Simulation summary

## vacancy-ordered double perovskite Rb2HfCl6 (Fm-3m), (111) surface, 5.8 Å film
HSE06 results
ionization potential (IP): 7.90 eV

## orthorhombic barium calcium silicide (BaCaSi) (Pnma, #62), (010) surface, 12.5 Å thick film
HSE06 results
ionization potential (IP): 2.93 eV

## W3Mo2S7Se3 (Cm), sheet, 1 layer
optB88-vdW results
remark: doubtful
ionization potential (IP): 5.43 eV

## orthorhombic yttrium scandium indium nitride (Y3Sc2InN6) (Cmmm, #65), (010) surface, 7.1 Å thick film
LDA results
ionization potential (IP): 3.39 eV

## monoclinic rubidium gold copper telluride (Rb2AuCuTe2) (C2/m, #12), (010) surface, 8.1 Å thick film
PBEsol results
ionization potential (IP): 3.12 eV

## monoclinic strontium indium iodide (SrIn2I4) (C2/m, #12), (100) surface, 12.2 Å thick film
HSE06 results
ionization potential (IP): 6.13 eV

## rhombohedral AsGa4InSb4 (R3m, #160), (11-20) surface, 8.6 Å thick film
HSE06 results
ionization potential (IP): 5.00 eV

## orthorhombic barium selenide (BaSe3) (Cmcm, #63), (001) surface, 5.8 Å thick film
LDA results
ionization potential (IP): 4.97 eV

## tetragonal AgAsGa2Se2 (I-4m2, #119), (100) surface, 4.0 Å thick film
r²SCAN results
ionization potential (IP): 4.54 eV

## cubic CaF2, (311) surface, 11.4 Å thick film
HISS results
ionization potential (IP): 9.63 eV
experimental value: CaF2 (Fm-3m): ionisation energy 11.96 eV (printed as work function, Fermi energy plus half the gap)

## calcium platinum hydride (CaPtH4), thin film exposing the (001) face, slab thickness of about 10 Å, indexed in the ordered cell, H atoms nearest the surface replaced with F
PBEsol results
ionization potential (IP): 4.90 eV

## hexagonal BrHSSr (P6_3mc, #186), (11-20) surface, 11.7 Å thick film
TASK results
ionization potential (IP): 6.08 eV

## monoclinic Br4I2K2Ti (C2/m, #12), (001) surface, 12.5 Å thick film
HSE06 results
ionization potential (IP): 6.69 eV

## monoclinic cesium silver selenide (CsAg3Se2) (C2/m, #12), (100) surface, 15.2 Å thick film
HSE06 results
ionization potential (IP): 4.19 eV

## monoclinic barium carbide (BaC2) (C2/c, #15), (010) surface, 9.4 Å thick film
r²SCAN results
ionization potential (IP): 4.16 eV

## trigonal nickel selenide (NiSe2) (P-3m1, #164), freestanding sheet, layer count 1
rVV10 results
ionization potential (IP): 5.13 eV